monoclinic F6HoKRb2 (space group P21/c) was studied in r²SCAN+rVV10, where its cell volume per atom equals 19.1 Å³ per atom.

Within PBE+U, monoclinic FeO5PV (space group C2/c) is found to have a max. atomic moment of 3.46 μ_B, a volume magnetization μ0M of 0.00 T and an energetic preference for ferromagnetism over the lowest-lying alternative ordering of -2 meV per magnetic atom.

Within DFT-PBEsol, cubic CrFe8Ti7 (space group Pm-3m) is found to have a crystallographic density Dx of 7.10 g/cm³ and an electronic DOS g(EF) of 0.49 per eV per atom.

Mn2Ir4P (space group I4/mmm) was studied in DFT (r2SCAN), where its E_f equals -0.39 eV/atom.

orthorhombic CuKMnSe2 (space group Cccm) was studied in DFT-PBE, where its max. atomic moment equals 3.70 μ_B, its volume magnetization μ0M equals 0.00 T and its energetic preference for ferromagnetism over the lowest-lying alternative ordering equals -382 meV per magnetic atom.

Within r²SCAN+U, orthorhombic Co2GeO4 (space group Imma) is found to have a crystallographic density Dx of 6.00 g/cm³ and a decomposition energy (negative if stable) of 274 meV/atom.

Within evGW0, tetragonal O8TiZr3 (space group I-42m) is found to have a calculated Eg of 5.89 eV.

Within DFT (r2SCAN), hexagonal BaF3Li (space group P63/mmc) is found to have a crystallographic density Dx of 5.27 g/cm³, a decomposition energy (negative if stable) of 24 meV/atom and a cohesive energy of the solid of 5.02 eV/atom. Measurements on BaF3Li (Pm-3m) find a density of 5.2 g/cm³.

Within DFT-PBE, orthorhombic CaCs2O2 (space group Ibam) is found to have a magnetization M of 0.00 μ_B/atom.

tetragonal Mn2NaSi2 (space group I4/mmm) was studied in DFT (r2SCAN), where its E_f equals -0.12 eV/atom.

Within r²SCAN+U, ZnMo2O4 (space group Fd-3m) is found to have a calculated Eg of 2.44 eV.

Within r²SCAN+U+rVV10, TiV2Cl6 (space group P-31c) (remark: the magnetic order is undecided) is found to have a max. atomic moment of 2.46 μ_B, a volume magnetization μ0M of 0.00 T and an energetic preference for ferromagnetism over the lowest-lying alternative ordering of -15.7 meV per magnetic atom.

Within DFT (r2SCAN), cubic F6MnZr (space group Fm-3m) is found to have a crystallographic density Dx of 3.10 g/cm³ and a cohesive energy of the solid of 5.38 eV/atom. Experimentally, it has a density of 3.177 g/cm³ (cubic, ordered ReO3 type, X-ray density).

tetragonal ClLuO (space group P4/nmm) was studied in hybrid DFT (HSE06), where its E_f equals -3.14 eV/atom. Experimentally, ClLuO (phase not stated) has a formation enthalpy of -227 kcal/mol (298 K).

Within r²SCAN+rVV10, monoclinic RbScSe2 (space group C2/c) is found to have a magnetization M of 0.00 μ_B/atom.

Within DFT (r2SCAN), tetragonal F6Re (space group I4/m) is found to have a calculated Eg of 0.33 eV.

CsCrO2 (space group Pna21) was studied in r²SCAN+U, where its max. atomic moment equals 2.37 μ_B, its volume magnetization μ0M equals 0.47 T and its energetic preference for ferromagnetism over the lowest-lying alternative ordering equals 13 meV per magnetic atom.

Within hybrid DFT (HSE06), rhombohedral F6MgPt (space group R-3) is found to have a magnetization M of 0.00 μ_B/atom.

Within G0W0@HSE06, rutile-type F2Mn (start: HSE06) is found to have a G0W0 quasiparticle band gap with an HSE06 starting point of 7.22 eV, a G0W0/HSE06 lowest spin-allowed direct bandgap of 7.24 eV, a CBM spin splitting ΔE_CBM (G₀W₀/HSE06) of 0.00 eV and an energy separation between spin-up and spin-down valence band maxima from one-shot GW on HSE06 of 0.00 eV. In experiments on it, the band gap is 9.0 eV (rutile).

Within r²SCAN+U+rVV10, monoclinic Cl7Cs3Fe2I2 (space group C2/m) is found to have a magnetization M of 0.00 μ_B/atom.

Within DD-r²SCANH, trigonal Al2CaO8Si2 (space group P-3c1) is found to have an offset of the lowest direct gap above the band gap computed with DD-r²SCANH of 0.00 eV.

hexagonal BeC2Zr2 (space group P63/mmc) was studied in DFT (r2SCAN), where its crystallographic density Dx equals 6.21 g/cm³, its cohesive energy of the solid equals 6.85 eV/atom and its electronic DOS g(EF) equals 0.111 per eV per atom.

Within r²SCAN+rVV10, rhombohedral I3NaPb (space group R3c) is found to have a calculated Eg of 2.62 eV.

Within a test of r²SCAN+U's magnetic order (no splitting calculated), monoclinic F12Fe2Li3Mn (space group P21/c) is found to have a HSE06-calculated average altermagnetic (AM) splitting of opposite-spin bands of 0.000 eV.